Simulation summary

In$_{3}$GaSe$_{3}$ in #58 by r²SCAN+rVV10 → magnetization M 0.0 μB/atom
IrPdGa$_{2}$ in #225 by r2SCAN meta-GGA → magnetization M 0.0 μB/atom
Sr$_{5}$Cu$_{12}$SnSi$_{6}$Se$_{24}$ in #5 by r²SCANh → formation energy per atom -0.8 eV atom⁻¹
Ba$_{16}$Sr$_{7}$PtU$_{8}$O$_{48}$ in #2 by HSE06 hybrid DFT → average volume per atom 17 Å³ per atom